Calculations on ordered Mg$_{0.5}$Hg$_{0.5}$Se (Cc) with r2SCAN meta-GGA yield a volume per atom of 27.8 Å3/atom.
With PET-OMat-S (machine-learned potential), we obtain for Cu$_3$Ag$_2$ (R-3m) (at the lattice parameters of Rh$_2$Cu$_3$) a C$_{44}$ of 42.25 GPa, a Hill-averaged Poisson ratio of 0.382, an aggregate compressional wave velocity V$_P$ of 5.041 km s⁻¹, a v$_t$ (polycrystal) of 2.206 km s⁻¹ and a Debye temperature from elastic wave velocities of 315.9 K.